First-principles data

crystal  symmetry  method  birefringence (extraordinary less ordinary index)
zinc-blende BSb  -  DFT-PBE  0.000
ordered Mg₀.₅Zn₀.₅Rh₂O₄  F-43m  DFT-PBE  0.000
zinc-blende CdTe  -  DFT-PBEsol  0.000
ordered AlAs₀.₂₅Sb₀.₇₅  P-43m  PBE+D3(BJ)  0.000
half-Heusler TiPtGe  F-43m  DFT-PBEsol  0.000
LiMgAs  F-43m  DFT-PBEsol  0.000
luzonite-type In₀.₂₅Ga₀.₇₅N  -  DFT-PBEsol  0.000
ordered AlAs₀.₂₅P₀.₇₅  P-43m  DFT-PBEsol  0.000
CsKAgInCl₆  F-43m  DFT-PBE  0.000
ordered VCoSn₀.₇₅Si₀.₂₅  P-43m  DFT-PBE  0.000
zinc-blende ZnSe  -  DFT-PBEsol  0.000
K₂AgInCl₆  Fm-3m  DFT-PBEsol  0.000
vacancy-ordered double perovskite Cs2SnBr6  Fm-3m  DFT-PBEsol  0.000
Al3InSb4  P-43m  DFT-PBE  0.000
Zn3CdTe4  P-43m  DFT (LDA)  0.000
ordered Zn₀.₂₅Cd₀.₇₅Te  P-43m  DFT (LDA)  0.000
zinc-blende AlAs  F-43m  PBEsol+D3(BJ)  0.000
Sr₂ZnTeO₆  Fm-3m  DFT-PBEsol  0.000
Zn4HfSnO8  F-43m  DFT-PBEsol  0.000
rock-salt PbTe  Fm-3m  DFT-PBE  0.000
cubic spinel CdIn₂O₄  -  DFT-PBE  0.000
Zr₄Co₄BiSb₃  P-43m  DFT-PBE  0.000
Al₃BP₄  P-43m  DFT-PBEsol  0.000